Calculated properties

Compound & Symmetry & Theory & Hill-averaged shear modulus GH [GPa] & Isotropic Young's modulus in the Voigt–Reuss–Hill (VRH) scheme [GPa] & C11 [GPa] & C12 [GPa] & C13 [GPa] & C33 [GPa] \\
\hline
hexagonal Ta₃Te₄ & P6₃/m & MACE-MPA-0 (machine-learned potential) & 33.79 & 85.01 & 81.36 & 30.85 & 50.41 & 125.1 \\